Simulation summary

crystal; space group; case; method; remark; result
clean tungsten (110) surface; -; "reaction MoCl4* → MoCl3* + Cl* (further dissociation; following MoCl5 → MoCl4* + Cl*; the grafted Mo is bonded to four W of the surface), 1.13 nm² cell"; r2SCAN+rVV10; -; "Bader charge of the reacting Mo atom at the transition state 0.77 e; Bader charge of the reacting Cl atom at the transition state -0.63 e"
wz-CoO(0001) with 5.7 bridging OH nm⁻², as a model of the native oxide on cobalt; -; butylphosphonic acid adsorbed, 1.40 nm² cell; HSE06-D3(BJ)//r2SCAN+rVV10; not checked against measurements; molecular adsorption energy (negative if bound) -2.17 eV
single As_Si defect 1.5 Å beneath the Si-terminated IrSi(011) surface; -; axes b < a < c; BEEF-vdW on rescaled rev-vdW-DF2 geometries; "the same calculation in rev-vdW-DF2 missed its lab check on pure metals; reference state: a whole plane shifted sideways, so it may depend on the slab's size"; segregation energy (from the like site 4.5 Å deep, negative if this site is favored) -0.05 eV
amorphous indium-gallium oxide (1:1 In:Ga); -; metal atom (of those within 4 Å) whose 1s level changes most at interstitial H (charge +1); r2SCAN ΔSCF; "not checked against measurements; a learned potential made the glass; without the cell's charged background, about 0.2 eV higher per unit of positive charge; some sites include a lasting rearrangement of the glass"; "core-level Ga 2p binding-energy shift (relative to its element's mean in the defect-free film, mean over 6 sites where that is Ga) 0.25 eV; core-level Ga 2p binding-energy shift (relative to its element's mean in the defect-free film, lowest of 6 sites where that is Ga) -0.19 eV; core-level Ga 2p binding-energy shift (relative to its element's mean in the defect-free film, highest of 6 sites where that is Ga) 0.58 eV; core-level In 3d binding-energy shift (relative to its element's mean in the defect-free film, mean over 10 sites where that is In) 0.39 eV; core-level In 3d binding-energy shift (relative to its element's mean in the defect-free film, lowest of 10 sites where that is In) 0.00 eV; core-level In 3d binding-energy shift (relative to its element's mean in the defect-free film, highest of 10 sites where that is In) 0.73 eV"
rutile-type TiO2 with 1 Al and 1 Ta substituted on the Ti sublattice per 8-formula-unit cell; -; lowest arrangement found, (110) film at +2% biaxial strain, space group P1; DD-PBE0 on r2SCAN+rVV10 geometries; "not checked against measurements; for one orientation of the dopants"; calculated band gap 3.32 eV
cassiterite (SnO2); -; complex formed by substitutional fluorine on the oxygen site and substitutional gallium on the tin site, charge 0, atom: O with 1 Ga at 2.00 Å and 2 Sn at 2.05 to 2.06 Å, 2.0 Å from the defect; HSE06 ΔSCF on r2SCAN geometries; such values missed their lab check; core-level O 1s binding-energy shift (relative to the perfect crystal) -0.41 eV
Ru; P63/mmc; (0001) I2 intrinsic stacking fault, under 3% tensile strain along the plane's normal, counting the work against that constant stress; RPBE on r2SCAN geometries; not checked against measurements; fault energy 425 mJ/m²
amorphous TiSi2O6; -; one H2 molecule, at one cell's lowest site, centred 3.09 Å from the nearest atom of the undisturbed glass, closest contact H to O 2.90 Å, at rest; r2SCAN+rVV10; a learned potential made the glass; "harmonic wavenumber of the guest with the glass held still (highest mode) 4350 cm-1; harmonic wavenumber of the guest with the glass held still (2nd highest mode) 290 cm-1; harmonic wavenumber of the guest with the glass held still (3rd highest mode) 180 cm-1; harmonic wavenumber of the guest with the glass held still (4th highest mode) 160 cm-1; harmonic wavenumber of the guest with the glass held still (5th highest mode) 130 cm-1"
5-atom Cu cluster on bare CoSi2(111), ending in a Si-Co-Si trilayer; -; unreacted with the surface; RPBE; "the same calculation in r2SCAN+rVV10 missed its lab check; a larger cell may hold a lower, longer shape"; energy of the heaped or upright form less the flat-lying form 0.73 eV
PdAl; P213; stoichiometric crystal; PBEsol + transition-state theory with r2SCAN vibrations; the same calculation in r2SCAN missed its lab check on diffusion in compounds; "Arrhenius activation energy at 300 °C of the net-transport (not tracer) diffusivity of Pd 3.68 eV; log10 of the net-transport (not tracer) diffusivity of Pd in cm²/s at 100 °C -49.8; log10 of the net-transport (not tracer) diffusivity of Pd in cm²/s at 300 °C -32.5; log10 of the net-transport (not tracer) diffusivity of Pd in cm²/s at 400 °C -27.7"
amorphous Al2O3 with 7.2 OH per nm²; -; "reaction PhSH → SPh* + H* (by S-H scission; PhSH = benzenethiol), 1.11 nm² cell"; ωB97M-V//r2SCAN+rVV10; "not checked against measurements; one patch of a glass that a learned potential made; the slab has a lower form"; reaction energy (from the separated reactants to the adsorbed products) -0.99 eV
monoclinic HfO2; -; interstitial tantalum, net spin 1 μB at charge -2 and 0 μB at charge -3; DD-r2SCAN; "one charge is never the lowest (negative U); the host also self-traps holes; such values missed their lab check"; vertical emission energy if radiative (hole capture at charge -3) 5.37 eV